- YCu (Cmcm, no. 63): r2SCAN PDOS(EF) of yttrium 4d orbitals per eV per atom of Y 1.18, PDOS(EF) of copper 3d orbitals per eV per atom of Cu 0.075